Calculated properties

LAK on r2SCAN geometries run on amorphous InGaZnO4 (a-InGaZnO4), O atom (bonded to 2 In and 1 Zn; 3.64 Å from the defect) at an O vacancy holding one H (charge +1; as H on metal; the missing O was bonded to 3 In and 1 Zn; nearest metals In at 2.1 Å, In at 2.3 Å, In at 2.4 Å, Zn at 2.4 Å and Zn at 3.0 Å) (remark: such values missed their lab check; a learned potential made the glass) finished: electric quadrupole coupling constant C_Q of the O-17 nucleus = 4.51 MHz